Computed values

When the neutral point defect Si_Sn (site 2 of 4) in ordered Sn₀.₂₅Ge₀.₁₂₅Si₀.₆₂₅ (Cm) (48-atom cell) is calculated with HSE06, the calculated largest energy gap near the Fermi level is 0.271 eV and the calculated E_LUMO − E_HOMO is 0.271 eV.
We ran HSE06 on the (110) surface of ScAlN2 (P4/mmm) (12.9 Å film) and found that its conduction band minimum below the vacuum level is 1.90 eV.
We ran WC on the neutral point defect Vac_Li (site 1 of 4) in ordered Li₆W₀.₅Mo₀.₅N₄ (P4̄m2) (44-atom cell, from the pure elements) (remark: doubtful: it includes the strain energy of another functional's geometry) and found that its E_f is 3.34 eV.
We ran PBE on the rhombohedral FLaO(112̄0) surface (6.0 Å film) (remark: doubtful: it includes the strain energy of another functional's geometry) and found that its surface energy is 0.80 J/m^2.
We ran HSE06@PBE on Cd₃SSe₂ (Imm2) and found that its calculated bandgap is 1.49 eV.
We ran r2SCAN on the neutral point defect Vac_Si (site 3 of 4) in GeSi₂ (C2/m) (72-atom cell) (remark: doubtful) and found that its net μ_spin per cell is 0.250 Bohr magnetons and its largest local magnetic moment (spin contribution) is 0.049 Bohr magnetons.
We ran PBE on the ordered Ta₀.₅Nb₀.₅Bi(010) surface (Imm2) (3.9 Å film) and found that its work function Φ is 4.54 eV.
We ran BLYP on MoN₃WZr (Cmc2₁) (remark: doubtful: it includes the strain energy of another functional's geometry) and found that its mixing energy relative to ZrMo₂N₃ and ZrW₂N₃ in the Cmc21 structure is -0.768 meV per atom.
When the (11-20) surface of Ge3SSeTe (P3m1) (9.9 Å film) is calculated with PBEsol, the valence band maximum below the vacuum level is 4.74 eV.
We ran PBEsol on O substituting for N (site 4 of 6) in InAl2N3 (P3m1) (1 in 18) (remark: doubtful) and found that its net μ_spin per cell is 0.119 Bohr magnetons and its largest local magnetic moment (spin contribution) is 0.007 Bohr magnetons.
When the AsGa₃P₂(010) surface (Cm) (17.5 Å film) is calculated with r2SCAN (remark: doubtful: it includes the strain energy of another functional's geometry), the surface energy is 0.80 J/m^2.
We ran PBEsol on the alpha-Ga₂O₃(0001) surface (R3̄c) (9.0 Å film) and found that its valence band maximum below the vacuum level is 6.94 eV.
When the B₂CoNi(100) surface (Pmn2₁) (8.9 Å film) is calculated with r2SCAN+rVV10, the work function Φ is 5.40 eV.
We ran PBE on Al₂LaO₆Y (R32) and found that its formation energy is -3.30 eV/atom.
When CCa₄I₂Te (C2/m) is calculated with PBEsol (remark: doubtful: it includes the strain energy of another functional's geometry), the formation energy is -1.17 eV/atom.
When I₄NiPb (C2/m) is calculated with LDA, the magnetic moment is 0.33 μB per atom.
When Cd4Te3Se (P-43m) is calculated with LDA, the Hill shear modulus is 15.26 GPa, the Young's modulus (Voigt–Reuss–Hill average) is 41.45 GPa, the mixing energy relative to CdTe and CdSe in the F4̄3m structure is 10.31 meV per atom, the polycrystalline Poisson's ratio ν (Hill average) is 0.358, the longitudinal sound speed in the polycrystalline material is 3.398 km s⁻¹ and the transverse sound velocity v_t of the polycrystalline aggregate is 1.597 km s⁻¹.
When the (110) surface of SrCu2Sb2 (P4/nmm) (4.5 Å film) is calculated with optB86b-vdW, the work function Φ is 4.00 eV.
We ran PBEsol on the GaTi₂(112̄0) surface (P6₃/mmc) (9.0 Å film) and found that its work function Φ is 4.37 eV.
We ran WC on the CuPSiZr(100) surface (P4/nmm) (3.6 Å film) and found that its surface energy is 1.92 J/m^2.
When the point defect Ge_Al (site 1 of 3) in Al₄Cu₃LiO₈ (C2) (1 in 8) is calculated with PBEsol, the unit cell dimension a is 7.565 angstrom, the length of lattice vector b is 7.550 angstrom, the c-axis lattice parameter is 6.409 angstrom, the average bond length at the dopant site (4 nearest neighbors) is 1.806 angstrom and the atomic volume change ΔΩ/Ω_0 is 1.654 %.
When the neutral point defect Hᵢ in wakefieldite (O₄VY) (36-atom cell) is calculated with r2SCAN, the net μ_spin per cell is 1.002 Bohr magnetons and the largest local magnetic moment (spin contribution) is 0.877 Bohr magnetons.
We ran PBEsol on the neutral point defect Vac_Na (11-fold site) in Na₆OS₅ (P31m) (36-atom cell, from the pure elements) and found that its E_f is 2.03 eV.
When the point defect Ge_Si (6-fold site) in ordered Sn₀.₂₅Si₀.₇₅O₂ (Immm) (1 in 12) is calculated with GLLB-SC, the calculated largest energy gap near the Fermi level is 5.459 eV and the calculated E_LUMO − E_HOMO is 5.459 eV.